Q: What does optB88-vdW//r2SCAN+rVV10 give for an inhibitor layer of pyridine (bound by pyridine → C5H4N* + ½ H2) on bare (110) face of molybdenum (1.54 nm² supercell) (remark: r2SCAN+rVV10 missed its lab check on layers' densities and losses)?
A: The reaction energy per added molecule from 3.9 to 4.6 per nm² is -0.96 eV and the reaction energy per added molecule from 4.6 to 5.2 per nm² is 0.04 eV.

Task: estimate the transition-state theory on rev-vdW-DF2//r2SCAN+rVV10 result for tricarbonyl(trimethylenemethane)ruthenium adsorbed on a full inhibitor layer of methanesulfonic acid (bound by MeSO3H + OH* → CH3SO3* + H2O; 3.4 per nm²) on OH-terminated amorphous SiO₂ (4.1 OH nm⁻²) (1.45 nm² supercell) (remark: not checked against measurements; one patch of a glass that a learned potential made; the slab has a lower form; with estimated vibrations).
Answer: log10 of the first-order rate constant for molecular desorption in s⁻¹ at 150 °C 12.5